FeDy2N3 in Immm, interstitial carbon atom / r²SCAN (remark: may include the filling of a band) / binding energy for single-C insertion: -3.21 eV
Gd3NCl6 in P-1 / r²SCAN / V/N: 24.3 Å3/atom